Computed values

Crystal & Symmetry & Theory & Density [g/cm³] & Mean distance to the nearest neighbour [Å] & Lattice constant a [Å] & Lattice constant b [Å] & Lattice constant c [Å] & Mean distance from the In site to its 3 nearest neighbours [Å] \\
\hline
InB7N8 & Imm2 & r2SCAN+D3(BJ) & 3.063 & 1.498 & 2.612 & 26.62 & 4.718 & 1.779 \\